{"compound": "the reaction Ru(Me-amd)(CO)* → Ru(Me-amd)* + CO* on Ru(10-15)", "system": "Me-amd: N,N'-dimethylacetamidinate", "method": "harmonic transition-state theory on r²SCAN+rVV10//rev-vdW-DF2", "remark": "the same calculation in rev-vdW-DF2 missed its lab check on barriers", "log10 of the forward rate constant in s⁻¹ at 200 °C": 10.7, "log10 of the forward rate constant in s⁻¹ at 300 °C": 11.1, "log10 of the forward rate constant in s⁻¹ at 400 °C": 11.4, "log10 of the site-normalized backward rate constant in s⁻¹ at unit coverages, 300 °C": 9.5}
{"compound": "the reaction BH3* + Cl* → BH2* + HCl* on Rh(111) precovered with 4.0 Cl per nm²", "system": "1.01 nm² cell", "method": "harmonic transition-state theory on optB88-vdW//rev-vdW-DF2", "remark": "the same calculation in rev-vdW-DF2 missed its lab check on clean surfaces' barriers; only an estimate, as no saddle converged", "log10 of the forward rate coefficient in s⁻¹ per surface site at 200 °C, for unit coverages of the reactants": 3.7, "log10 of the forward rate coefficient in s⁻¹ per surface site at 300 °C, for unit coverages of the reactants": 5.4, "log10 of the forward rate coefficient in s⁻¹ per surface site at 400 °C, for unit coverages of the reactants": 6.7}